| formula | symmetry | case | theory | shortest distance between the two P atoms [Å] |
|---|---|---|---|---|
| monoclinic Sn₆Hf₂PS₁₅ | Cm, monoclinic | small pair separation | r2SCAN | 2.400 |